DFT results

Calculations on CsLi3S5Y2 in Cmcm with DFT-r2SCAN yield a volume of 23 Å³ per atom.

With DFT-r2SCAN, we obtain for BaMgAg3 in P63/mmc a volume of 26 Å³ per atom.

With DFT-r2SCAN, we obtain for La2O14STe4 in P-1 a volume of 16 Å³ per atom.

With r2SCAN+rVV10, we obtain for AgBr3H in P-1 a volume of 24 Å³ per atom.

Calculations on Na2O7Os2 in Imma with DFT-r2SCAN yield a volume of 12 Å³ per atom.

Calculations on CHoRh3 in Pm-3m with DFT-r2SCAN yield a volume of 14 Å³ per atom.

Calculations on BiF15Zr3 in P-1 with DFT-r2SCAN yield a volume of 14 Å³ per atom.

Calculations on LaCe2I6 in P-1 with r2SCAN+rVV10 yield a volume of 41 Å³ per atom.